(11-20)-oriented CuNbO3 surface (R-3c), 10.3 Å film by MACE-MPA-0 (machine-learned potential) => surface energy 0.4 J/m2
(110)-oriented zinc-blende indium monobismuthide surface, 12.1 Å film by PBEsol (remark: doubtful: it includes the strain energy of another functional's geometry) => surface energy 0.3 J/m2